Computed values

Within DFT-r2SCAN, AgPd4Ni [P4/mmm] is found to have a CIELAB lightness of 85, an a* value of 0.00, a color parameter b* of 4 and a C* value in CIELAB color space of 4.

Within DFT-r2SCAN, Al6Zn2Ag [C2/c] is found to have a CIELAB lightness of 95, an a* value of 0.00, a color parameter b* of 0.00 and a C* value in CIELAB color space of 0.00.

Within DFT-r2SCAN, Sr2Au3In6 [P-62m] is found to have a CIELAB lightness of 81, an a* value of 0.00, a color parameter b* of 1 and a C* value in CIELAB color space of 1.

Within DFT-r2SCAN, PtMg23Y6 [Fm-3m] is found to have a CIELAB lightness of 87, an a* value of 0.00, a color parameter b* of 0.00 and a C* value in CIELAB color space of 0.00.

B33 NiTi [Cmcm] was studied in DFT-r2SCAN, where its CIELAB lightness equals 77, its a* value equals 2, its color parameter b* equals -1 and its C* value in CIELAB color space equals 2.

Within r2SCAN+rVV10, Au2Sr5N2 [C2/m] is found to have a CIELAB lightness of 68, an a* value of 0.00, a color parameter b* of 12 and a C* value in CIELAB color space of 12.

Within DFT-r2SCAN, Zn2Ir3Ba [P6/mmm] is found to have a CIELAB lightness of 84, an a* value of 0.00, a color parameter b* of 1 and a C* value in CIELAB color space of 1.

Al2AuPd9 [P4/mmm] was studied in DFT-r2SCAN, where its CIELAB lightness equals 83, its a* value equals -1, its color parameter b* equals 6 and its C* value in CIELAB color space equals 6.

ZnCuBa [P63/mmc] was studied in DFT-r2SCAN, where its CIELAB lightness equals 84, its a* value equals 0.00, its color parameter b* equals 9 and its C* value in CIELAB color space equals 9.

Within DFT-r2SCAN, AuPtBa2 [Amm2] is found to have a CIELAB lightness of 70, an a* value of 2, a color parameter b* of -3 and a C* value in CIELAB color space of 4.

Within DFT-r2SCAN, SnGaZr6 [Pm-3] is found to have a CIELAB lightness of 81, an a* value of 0.00, a color parameter b* of 4 and a C* value in CIELAB color space of 4.

PtIrCrV [Pmmm] was studied in DFT-r2SCAN, where its CIELAB lightness equals 82, its a* value equals 0.00, its color parameter b* equals -3 and its C* value in CIELAB color space equals 3.